Computed values

Crystal & Space group & Case & Functional & Result & observed \\
\hline
Li$_2$BaFeAlAs$_3$ & Pmmn & - & r2SCAN meta-GGA & density 4.64 g/cm³; energy above competing phases 8 meV/atom; cohesive energy 3.60 eV/atom; states at Fermi level 0.01 per eV per atom & - \\
MnNb8O7 & P4/mmm & double counting: following, bands: pbesol, kelvin: 600 & PBEsol+DMFT at 600 K, paramagnetic & paramagnet's gap by DMFT 0.0 eV; mass enhancement by DMFT 1.13; electronic heat capacity coefficient γ by DMFT, per formula unit 14.0 mJ/(mol K²); lasting local moment by DMFT 0.12 μB; instantaneous local moment by DMFT 1.86 μB & - \\
NaLiCdSnS$_4$ & Pc & - & QSGW with the vertex & band gap by QSGW with the vertex 4.09 eV; least direct gap by QSGW with the vertex 4.09 eV & - \\
Ca$_2$Gd$_2$O$_5$ & Cmcm & - & r2SCAN meta-GGA & largest atomic moment 6.85 μB; magnetisation 0.00 T; lead of parallel spins over the best other order -2 meV per magnetic atom & - \\
MnFeF$_5$ & C2/c & - & r2SCAN+U & gain of a spin spiral over the lowest collinear order 1.4 meV per magnetic atom; twist of the spin spiral 252 ° per nm; period of the spin spiral 14 Å; angle from collinear of the spiral's nearest spins that turn 47 ° & - \\
Fe$_4$Os$_3$Ir$_9$ & Pm-3n & - & r2SCAN meta-GGA & shear modulus 164 GPa; Young's modulus 418 GPa & - \\
NaMoO$_2$ & C2/m & - & HSE06 hybrid DFT & net moment 0.00 μB/atom & - \\
S & R-3 & - & r2SCAN+D4 & density 2.14 g/cm³; energy above competing phases 47 meV/atom & S (octahedral (orthorhombic), Fddd): density = 2.07 g/cm³ (273 K) \\
MnF & R-3m & - & HSE06 hybrid DFT & volume 15.3 Å³/atom & - \\
La$_2$GeTe$_4$ & Cc & - & r2SCAN+rVV10 & energy of formation -1.27 eV/atom & - \\
SrInAlO$_4$ & Pnma & - & r2SCAN meta-GGA & volume 13.2 Å³/atom & - \\
MgHg7Te8 & P-4m2 & (201) surface & r2SCAN+rVV10 & surface energy 0.32 J/m2 & - \\